First-principles data

[r2SCAN+rVV10] Mn₂SnF₆ [P3̄1m]: electron effective mass = 0.62 m_e
[PBEsol] WFePt₂ [I4/mmm]: density of states within about 0.2 eV of the Fermi level = 0.821 states/eV per atom, mean Fermi velocity = 3.241 10⁵ m/s, spin polarisation near the Fermi level = -24.92 %, shear modulus (Hill average) = 142.1 GPa, Young's modulus (Hill average) = 366.3 GPa, elastic constant C11 = 388.9 GPa
[HSE06] Tl₅BiSe₄ [C2/m], (010) face, 6.4 Å thick: electron affinity = 4.16 eV
[r2SCAN] MnCo₅Ga₆ [Immm], (001) face, 6.0 Å thick (remark: doubtful): surface energy = 1.39 J/m2